Calculated properties

WRh<sub>2</sub> (I4<sub>1</sub>/amd), (101)-oriented surface, 7.6 Å slab / BEEF-vdW / DOS near E<sub>F</sub> (about ±0.2 eV): 0.918 states/eV per atom